Simulation summary

Crystal, Symmetry, System, Method, Remark, Net magnetic moment [μB/atom], experiment
Ge₂O₅V₂, "P3̄m1, no. 164", -, rev-vdW-DF2, -, 0.26, -
Ag₂CaO₇V₂, "I4/mmm, no. 139", -, r2SCAN, -, 0.00, -
CuF2, -, "sheet, on the lattice of AgF2", LDA, -, 0.24, -
CoNiPt₂, "Pmmm, no. 47", +1.5% biaxial strain in the (100) plane, PBEsol, -, 0.81, -
CoCu₃, "R3̄m, no. 166", -4.5% biaxial strain in the (11-20) plane, WC, -, 0.37, -
FeNi₄Pt, "P3m1, no. 156", -, PBEsol, -, 0.88, -
Y2Fe17C, C2/m, -, PBE, -, 1.87, -
Sr2MnFeO6, P4/mmm, -, PBE, -, 0.66, -
Fe₄MnV, "P6̄m2, no. 187", "+3% biaxial strain in the (0001) plane, other dimensions held", PBEsol, doubtful, 1.24, -
HfO₈Ti₂V, "Pm, no. 6", +0.8% uniaxial strain along [100], PBEsol, -, 0.08, -
HfO₈Ti₂W, "Cmmm, no. 65", "-3% uniaxial strain along [100], other dimensions held", r2SCAN, -, 0.17, -
MnPt₃, "Pm3̄m, no. 221", on the lattice of MnNi3, PBE, -, 0.96, "unstrained MnPt3 (Cu3Au type, Pm-3m): saturation moment per atom = 1.03 μB (77 K)"